First-principles data

DFT (PBEsol) predicts that W2Ru (space group P-3m1) (on the lattice of V2Ru) has a C33 of 932.1 GPa, a C44 of 127.4 GPa, a Poisson's ratio νH in the Hill approximation of 0.401, a vL (polycrystal) of 6.068 km/s, an isotropic aggregate VS of 2.472 km/s and a Debye temperature derived from elastic moduli of 354.8 K.

DFT (LDA) predicts that TlSbF6 (space group R-3m) (started as C2/m) has a C33 of 68.22 GPa, a C44 of 4.39 GPa, a relative energy E_rel (reference: R-3m structure) of 0.00 meV/atom, a Poisson's ratio νH in the Hill approximation of 0.362, a vL (polycrystal) of 2.906 km/s and an isotropic aggregate VS of 1.353 km/s.